cubic InRhRuHf (P4̄3m, #215) was studied in r²SCAN-L (remark: doubtful: it includes the strain energy of another functional's geometry), where its energy of formation equals -0.69 eV/atom. tetragonal Ga₂Al (I4/mmm, #139) was studied in DFT-PBEsol, where its energy of formation equals 0.02 eV/atom. cubic Al₄Rh₄Ir₄CdZn₃ (P4̄3m, #215) was studied in SevenNet-0 (machine-learned potential), where its energy of formation equals -0.62 eV/atom. monoclinic Sn₃Cd₂Pb₃S₈ (Cm, #8) was studied in DFT-r2SCAN (remark: doubtful: it includes the strain energy of another functional's geometry), where its energy of formation equals -0.56 eV/atom.